Calculated properties

| crystal | space group | case | functional | wire-grid extinction ratio at 193 nm [dB] | wire-grid transmittance at 193 nm [%] |
|---|---|---|---|---|---|
| Cs4Tl2O | R-3m | - | Meep, on r²SCAN | 0.2 | 16 |
| Bi4SnTe7 | #164 | - | Meep, on r²SCAN+rVV10 with the gap of HSE06 | 9.0 | 23 |
| fluorite-type PtGa2 | - | - | Meep, on r²SCAN | 19.2 | 27 |
| Cu3Au-type Pd3Sn | - | - | Meep, on r²SCAN | 17.8 | 27 |
| BaSrBiSbO6 | #146 | - | Meep, on r²SCAN with the gap of HSE06 | 23.2 | 34 |
| Al3BN4 | #8 | - | Meep, on r²SCAN with the gap of HSE06 | 6.5 | 55 |
| CdAl4Sb4S | #160 | - | Meep, on r²SCAN+rVV10 with the gap of HSE06 | 16.2 | 32 |
| GeSb4S7 | P-3m1 | gap: HSE06, wavelength: 193, period: 100, width: 30, height: 150 | Meep, on r²SCAN+rVV10 with the gap of HSE06 | 11.4 | 25 |